DFT results

With r²SCAN+rVV10, we obtain for adsorption system of CF3 on hydroxylated HfO2(-111) (monoclinic phase), 2.3 terminal and 2.3 bridging OH nm^-2 (coverage 0.76 per nm², intact) (remark: a bond of the surface opens) a shortest F(adsorbate)-Hf(surface) bond length of 2.35 Å, a shortest C(adsorbate)-O(surface) bond length of 1.26 Å, a length of the shortest O-H···F H-bond, measured from the surface H atom to the acceptor of 2.18 Å and a largest C-F bond length change upon adsorption of 0.141 Å.